First-principles data

Compound  System  Method  Remark  Result
freestanding (101)-oriented tetragonal HfO2 (P42/nmc) thin film with a thickness of 5 cation layers  indexed on a 3.6 × 3.6 × 5.2 Å cell, at +3% biaxial strain, bare, held to its symmetry  r2SCAN+rVV10  not checked against measurements; keeps its phase only while its symmetry is held  separation of cation layers 1 and 2 (layer 1 outermost, mean of the two faces) 2.804 Å; separation of cation layers 2 and 3 (layer 1 outermost, mean of the two faces) 2.837 Å
m-Hf0.5Zr0.5O2 (111) slab in vacuum (P21/c, 2 cation layers)  Hf and Zr in alternate planes, with 4 H2O taken up on each face per 49 Å² cell  r2SCAN+rVV10  not checked against measurements; sensitive to the arrangement of H  distance between cation planes 1 and 2, counting from the side with the higher vacuum potential 2.835 Å
m-ZrO2 (111) slab in vacuum (P21/c, 5 cation layers)  with 2 H2O taken up on each face per 49 Å² cell  r2SCAN+rVV10  not checked against measurements  separation of cation layers 1 and 2 (layer 1 outermost, mean of the two faces) 2.848 Å; separation of cation layers 2 and 3 (layer 1 outermost, mean of the two faces) 2.845 Å